DFT results

DFT (LDA) gives trigonal YTlGeBr₆ (space group #149) a m_e* of 1.91 m0.
DFT-r2SCAN predicts that a neutral F interstitial (Fᵢ) in trigonal RbGeSbBr₆ (space group #149) (27-atom cell) has a calculated largest spacing between adjacent energy levels near the Fermi level of 1.887 eV and a calculated HOMO-LUMO gap of 0.192 eV.
DFT-PBEsol predicts that a neutral vacant Ga site (Vac(Ga)) (9-fold site) in tetragonal CaCoGa₆ (space group #123) (32-atom cell) has a density of states N(E) averaged over approximately E_F ± 0.4 eV of 0.484 states/eV per atom.
PET-OMat-S (machine-learned potential) predicts that vanadium-site Zr (Zr(V)) in 1T-vanadium diselenide (1 in 9) (remark: not the ground state; doubtful: it includes the strain energy of another functional's geometry) has a substitutional energy of -1.31 eV.